Computed values

θ-Al2O3 in C2/m, vacancy of Al next to interstitial H, charge -1, spin 1/2, on the Al site with 4 O at a mean 1.77 Å, about Cs symmetry by PBEsol on HSE06 geometries => sum of Al atomic spin populations -0.01 electrons, sum of H atomic spin populations 0.00 electrons, sum of O atomic spin populations 1.01 electrons
wurtzite AlN in P63mc, point defect Hf_Al, charge q = -1, electron spin 1, symmetry ≈ Cs by HSE06 (remark: the ground state is unsure) => sum of Al atomic spin populations 0.68 electrons, sum of Hf atomic spin populations 0.71 electrons, sum of N atomic spin populations 0.61 electrons